{"formula": "gaseous ZrF3", "xc": "PBE0-D3(BJ)", "permanent dipole moment [D]": 0.00, "orbital energy of the HOMO [eV]": -5.88, "calculated ε_LUMO − ε_HOMO [eV]": 3.57, "ZPE correction to the electronic energy [kJ/mol]": 14.1, "S° at T = 298 K [J/(mol K)]": 312, "harmonic wavenumber of the strongest infrared band [1/cm]": 671}